Q: What does r2SCAN give for TaP in P-6m2?
A: The cell volume per atom is 15.8 Å^3/atom.

Q: What does LDA give for CdI2-type MgBr2 (ε_biax = +1% in the (0001) plane)?
A: The cell volume per atom is 25.3 Å^3/atom.